{"formula": "Mo(110)-(2×1)-O (θ = 1/2, 3-fold hollow sites)", "case": "surface Mo atom (bonded to 2 O and 10 Mo, and to Cl of the adsorbate; 1.1 Å below the adsorbate-free surface's top heavy atom; one of 2 alike) beside reacted TiCl4 (split into Cl2Ti (on Mo and O) and 2 × Cl (on Mo)), adsorption density 0.89 nm⁻²", "xc": "RPBE ΔSCF on r2SCAN+rVV10 geometries", "remark": "its lab check passed, but had no case like this; other products may be lower", "E_B(Mo 3d5/2) (E_F = 0, calibrated to one experimental line) [eV]": 228.25, "Mo 3d5/2 CLS relative to the substrate component [eV]": 0.35}